Calculated properties

| formula | symmetry | case | functional | remark | result |
|---|---|---|---|---|---|
| Ag$_2$CaCl$_4$ | C2/m | - | r2SCAN meta-GGA | without LO-TO splitting | highest optical phonon frequency at Γ 239 cm-1 |
| scandium phosphate | P2$_1$/c | - | mTASK | - | calculated minimum direct energy gap 4.936 eV |
| Hg$_4$S$_3$Se$_3$Zn$_2$ | P3m1 | (0001)-plane biaxial strain: -2.25% | PET-OMAD-S (machine-learned potential) | - | wavenumber of the lowest-lying optical phonon at the Brillouin zone centre (negative if imaginary) 15.63 cm-1 |
| PtS | P42/mmc | -1.5% biaxial strain in the (100) plane | r2SCAN meta-GGA | without LO-TO splitting | highest optical phonon frequency at Γ 492 cm-1 |